DFT results

alpha-GaN, F_{N}–Fe_{Ga}, charge +2, spin 5/2, about Cs symmetry, nucleus: Fe with 3 N at 1.91 to 1.92 Å and 1 F at 2.10 Å, part of the defect and with the most spin / HSE06 (remark: transition-metal guests' couplings missed their lab check; the orbital term is left out, and may be large) / smallest-magnitude eigenvalue of the iron-57 hyperfine A-tensor -7.72 MHz / principal component of the ⁵⁷Fe hyperfine tensor (second largest in magnitude) -7.81 MHz / largest-magnitude principal value of the ⁵⁷Fe hyperfine tensor -8.33 MHz / core spin-polarisation part of the isotropic HFCC a_iso of ⁵⁷Fe -27.2 MHz
MoBr4/CH3-covered tetragonal MoSi2(112) (Si-terminated, 6.5 CH3/nm²), A = 1.24 nm² / optB88-vdW//rev-vdW-DF2 (remark: the layer has a lower arrangement that the search missed; may include a further rebuilding of the surface; a rough estimate, and no saddle; the path's top lies elsewhere) / adlayer penetration energy, referenced to the gas-phase molecule 0.33 eV
Si(100)-(2×1), with one Cl on each dimer atom, C atom (in C4H11N; bonded to 3 H and C; one of 3 alike) of reacted tBuNH2 (bonded to the surface, from which Cl came loose), coverage 0.85 per nm² / r2SCAN on r2SCAN+rVV10 geometries (remark: other products may be lower) / net Bader charge of the carbon atom in the ground state 0.08 e / atoms-in-molecules (AIM) charge on C with the core vacancy present and its charge counted -1.14 e / screening electrons gained by the adsorbate with the core hole (Bader count, which overstates charge transfer) 0.13 / CLS_max − CLS_min for C 1s over like atoms (initial state) 0.25 eV
α-quartz SiO2, S_{O}–V_{Si}, spin-1/2 center with charge +1 and roughly C1 symmetry / r2SCAN on HSE06 geometries (remark: this charge is never the stable one) / total net spin on oxygen atoms 0.45 electrons / total net spin on sulfur atoms 0.53 electrons / total net spin on silicon atoms 0.01 electrons
bare AlN(10-10), ordered monolayer of the sulfonic acid C12H26O3S (R-SO3H → RSO3* + H*, R = dodecyl, H* on a surface anion) / BEEF-vdW on rev-vdW-DF2 geometries (remark: not checked against measurements; a small difference, which magnifies errors) / incremental reaction energy per added molecule (2.59 → 3.24 nm⁻², negative if exothermic) -5.8 eV / incremental reaction energy per added molecule (3.24 → 4.32 nm⁻², negative if exothermic) -2.8 eV
amorphous gallium-zinc oxide (1:2 Ga:Zn), O atom (bonded to 4 Zn; 3.83 Å from the defect) at interstitial H (charge +1; as a hydroxyl; nearest metals Zn at 2.4 Å, Ga at 2.4 Å, Zn at 2.5 Å, Zn at 2.7 Å and Ga at 2.9 Å) / r2SCAN (remark: not checked against measurements; a learned potential made the glass; without the cell's charged background, about 0.2 eV higher per unit of positive charge; with the core hole its sign may differ) / initial-state O 1s core-level binding energy shift relative to the O average in the defect-free film -0.35 eV / initial-state oxygen 1s core-electron binding energy minus that of the same atom without the defect 0.08 eV
ordered In0.25Al0.75P [P-43m, no. 215], Cr_{Al}, alloy with ordered site occupancies / r2SCAN / nearest-neighbour distance dNN of Cr (neighbour: P), charge +1 2.33 angstrom / magnitude of the Cr displacement from its lattice site for defect charge +1 0.01 angstrom / nearest-neighbour distance dNN of Cr (neighbour: P), charge 0 2.38 angstrom / magnitude of the Cr displacement from its lattice site for defect charge 0 0.02 angstrom / nearest-neighbour distance dNN of Cr (neighbour: P), charge -1 2.42 angstrom / magnitude of the Cr displacement from its lattice site for defect charge -1 0.01 angstrom
the aqueous cleavage of the Al-O bond of Al(OH)2(H2O)-OAl(OH)2(H2O) (a cluster model of Al2O3) by H3PO4, 3 further explicit waters, etchant at 1 mol/L, a path on which the metal first binds the new group / ωB97M-V/SMD//B3LYP-D4 (remark: this method missed its lab check; the metal has fewer neighbors than in many solids, so may react far more easily than its film; the metal may hold too few waters; ωB97M-V's barriers on metals are below measured ones; forms with a further bridge, which can be much lower, were left out) / solvation part of ΔG_act (continuum model, T = 25 °C) -26.1 kJ/mol / zero-point component ΔE_ZPE of the Gibbs activation energy at 25 °C -7.4 kJ/mol / thermal enthalpy component of the free energy barrier at 25 °C -1.7 kJ/mol / −TΔS contribution to ΔG‡ at 25 °C 1.9 kJ/mol
clean Ge(001)-2×1, band of the twist of SiH2 bonded to C and Ge (mixed with the rock of CH3 bonded to Si; one mode per cell) at the reacting site after the step SiH3CH3(g) → SiH2CH3* + H* (at the two atoms of one dimer (bare Ge and bare Ge)), 2.6 nm² cell / PBEsol (remark: not checked against measurements; the product may have lower forms) / out-of-plane IR intensity per cell 0.0 km/mol
TiTaN2 [I41/amd], Pd migration by the vacancy mechanism, an ordered alloy, on N's site, paired with a vacancy of N / r2SCAN / QB(Pd, TS) from Bader charge analysis -1.15 e / m_Pd at the TS 0 μB / transition-state relaxation volume 18.2 Å3 / shortest Pd-Ti interatomic distance at the saddle point 2.32 angstrom / shortest Pd-N interatomic distance at the saddle point 2.32 angstrom / shortest Pd-Ta interatomic distance at the saddle point 2.43 angstrom
m-HfO2(001) with TiN(111) top and bottom electrodes, Ti atom (bonded to 4 N at 2.05 to 2.11 Å and 1 O at 2.23 Å; bonded to the added N; in the electrode's outer plane) at interstitial N (1.4 Å outside the electrode's outer plane) in a stack / PBEsol ΔSCF on r2SCAN geometries (remark: atoms' shifts narrowly missed their lab check; one small model of the interface) / Ti 2p3/2 BE (vs. EF, calibrated to one measured line) 455.12 eV / Ti 2p core-electron binding energy (CEBE) minus its mean inside the electrode without the defect -0.52 eV / ΔE_init(Ti 2p) relative to the mean binding energy inside the electrode of the defect-free cell -0.45 eV / final-state shift ΔE_final(Ti 2p) from the defect-free electrode-interior average -0.07 eV
bare (100) face of TiN, C atom (bonded to H, 2 C and Ru; one of 5 alike) of intact adsorbed (benzene)(1,3-cyclohexadiene)ruthenium, adsorbate coverage of 0.86 per nm² / r2SCAN ΔSCF on r2SCAN+rVV10 geometries (remark: not checked against measurements; partly dissociated, with a bond stretched by over 18%) / core-level C 1s binding-energy shift (relative to C bonded to H, 2 C and Ru in gaseous Ru(C6H6)(chd), a weighted mean over 9 such atoms, after adding the adsorbate-free surface's work function) -2.53 eV / initial-state part of the C 1s shift (relative to C bonded to H, 2 C and Ru in gaseous Ru(C6H6)(chd), a weighted mean over 9 such atoms, after adding the adsorbate-free surface's work function) -0.34 eV / final-state (screening) part of the C 1s shift (relative to C bonded to H, 2 C and Ru in gaseous Ru(C6H6)(chd), a weighted mean over 9 such atoms, after adding the adsorbate-free surface's work function) -2.19 eV
monoclinic HfO2, Lu_{Hf}–Cu_{i}, q = +2 / r2SCAN (remark: such values missed their lab check) / initial-state chemical shift of the oxygen 1s binding energy, referenced to the perfect host, for the atom with the 3rd highest value among 3 distinct kinds located 3.1 Å from the centre of the defect 0.49 eV / initial-state O 1s core-level binding energy shift relative to the pristine crystal for an atom 3.1 Å from the defect center (2nd highest value among 3 inequivalent site types at that distance) 1.75 eV / O 1s binding energy shift from the defect-free crystal in the initial-state approximation, for one atom 3.1 Å from the defect centre (highest value of 3 site types at this distance) 1.83 eV / ΔEB(O 1s) w.r.t. perfect bulk (initial-state approx., 1 atom, 3.3 Å from defect center) 0.22 eV / ΔEB(O 1s) w.r.t. perfect bulk (initial-state approx., 1 atom, 3.6 Å from defect center) 0.11 eV / ΔEB(O 1s) w.r.t. perfect bulk (initial-state approx., 1 atom, 4.1 Å from defect center) 0.65 eV
amorphous indium-gallium oxide (2:1 In:Ga), O atom (bonded to 2 In and 1 Ga at 1.84 to 2.10 Å), sample 7, generated by quenching, no defect introduced / LAK on r2SCAN geometries (remark: such values missed their lab check; a learned potential made the glass) / ¹⁷O quadrupole coupling C_Q (eQV_zz/h) 5.00 MHz
lone Sr adatom on a suspended 1H-MoS2 sheet, one layer thick, with a 21.8° tilt boundary of pentagons and heptagons with S-S bonds / r2SCAN+rVV10 (remark: this method missed its lab check) / binding energy at the most stable site, relative to the free atom (positive = bound) 4.40 eV / transition-state energy relative to the isolated atom, for passage through the sheet 0.35 eV / formation energy at the most stable site, referenced to bulk Sr -2.42 eV / relative energy of the pass-through transition state (zero: Sr atom in its bulk) 2.33 eV / energy change from an adatom on the pristine sheet to the most stable site -2.64 eV / energy relative to an adatom on the pristine sheet at the transition state for passing through 2.11 eV
InGaZnO4 (amorphous), O atom (bonded to 2 In and 1 Ga; 3.53 Å from the defect) at an O vacancy holding two H (charge 0; as one H on metal and a hydroxyl; the missing O was bonded to 3 In; nearest metals In at 2.0 Å, In at 2.2 Å, In at 2.3 Å, Zn at 3.0 Å and In at 3.2 Å) / LAK on r2SCAN geometries (remark: such values missed their lab check; a learned potential made the glass; includes a lasting rearrangement of the glass) / ¹⁷O quadrupole coupling C_Q (eQV_zz/h) 5.05 MHz
a-InGaZnO (In:Ga:Zn = 3:1:1), Ga atom (bonded to 4 O; 2.91 Å from the defect) at an O vacancy holding one H (charge -1; as H on metal; the missing O was bonded to 2 In and 1 Ga; nearest metals In at 2.0 Å, Ga at 2.2 Å, In at 2.3 Å, In at 3.4 Å and Ga at 3.6 Å) / r2SCAN (remark: not checked against measurements; a learned potential made the glass; metals trap two of the electrons, and in HSE06 such forms are almost never as stable as charge +1; without the cell's charged background, about 0.2 eV higher per unit of positive charge; with the core hole its sign may differ) / initial-state Ga 1s core-level binding energy shift relative to the Ga average in the defect-free film -0.07 eV / initial-state gallium 1s core-electron binding energy minus that of the same atom without the defect -0.04 eV
RhF6 adsorbed on Si-terminated MnP-type RhSi(011) (axes b < a < c) precovered with 20.2 Rh per nm², A = 1.58 nm² / RPBE//rev-vdW-DF2 (remark: the same calculation in rev-vdW-DF2 missed its lab check on clean surfaces; an adsorbed state may be short-lived; it may split as it lands) / ΔE_ads relative to the clean surface (positive = weaker adsorption) 1.04 eV
Rh(100) with adsorbed Rh(CH2CHCH2)3 / detailed balance with unit sticking on optB88-vdW//rev-vdW-DF2 (remark: the same calculation in rev-vdW-DF2 missed its lab check on binding energies; a bond is so stretched that an adsorbate may be little more than its pieces) / common logarithm of the desorption rate coefficient k_des in s⁻¹ at 200 °C -26.5 / common logarithm of the desorption rate coefficient k_des in s⁻¹ at 300 °C -18.7 / common logarithm of the desorption rate coefficient k_des in s⁻¹ at 400 °C -13.3
breakup of surface-bound CH3CHCHC into an adsorbed CH3CCHC fragment and one hydrogen adatom on the scandium/silicon-terminated (010) face of ScSi (c the shortest axis, b the longest) / harmonic transition-state theory on rev-vdW-DF2 (remark: this method missed its lab check on barriers) / log10 kf(200 °C) in s⁻¹ 5.9 / log10 kf(300 °C) in s⁻¹ 7.1 / log10 kf(400 °C) in s⁻¹ 7.9 / log10 of the reverse rate constant in s⁻¹ at 300 °C, per site at unit coverages 5.1
reaction Ir(MeCp)(cod)* + O* → Ir(cyclo[CH2CH2CHCHCH2CHCHCH])(MeCp)* + OH* on Ir(100), cod: 1,5-cyclooctadiene / rev-vdW-DF2 / breaking C-H bond distance at the TS 1.34 angstrom / dTS(H-O), forming bond 1.33 angstrom / abs(ν_imag) at the TS, rigid slab 1453 cm^-1 / total net Bader charge of the adsorbed species in the TS geometry -0.34 e / ZPE difference between transition state and initial state -0.17 eV
amorphous gallium-zinc oxide (1:1 Ga:Zn), O atom (bonded to 2 Ga and 1 Zn; 3.50 Å from the defect) at an O vacancy (charge +2; the missing O was bonded to 1 Ga and 3 Zn; nearest metals Ga at 2.1 Å, Zn at 2.2 Å, Zn at 2.3 Å, Zn at 2.4 Å and Zn at 3.7 Å) / r2SCAN (remark: such values missed their lab check; a learned potential made the glass; the sign means little, as η is near 1) / ¹⁷O quadrupole coupling C_Q (eQV_zz/h) -3.93 MHz / quadrupolar asymmetry 0.99
Br-doped ZnSe (F-43m, 6.9×10²⁰ cm⁻³, 3.12% of Se sites substituted), regularly spaced neutral dopants, constrained to the pristine r2SCAN cell, no SO coupling / HSE06 on r2SCAN geometries (remark: this method missed its lab check; the sampled k-points may miss some valleys) / optical band gap widening (undoped host, same electron concentration, jellium background) 1.273 eV / m*e,opt of the undoped host at matched carrier density with jellium compensation 0.364 m_e / unscreened plasma frequency of the undoped host with the same number of electrons in a jellium background 1.61 eV
H-covered Ru(0001) (θ = 1 ML, fcc sites), C atom (bonded to 3 H and N; one of 2 alike) of intact adsorbed SiH3(NMe2), adsorbate coverage of 0.99 per nm² / RPBE ΔSCF on r2SCAN+rVV10 geometries (remark: its lab check passed, but had no case like this) / C 1s binding energy (referenced to the Fermi level, calibrated to one measured line) 285.63 eV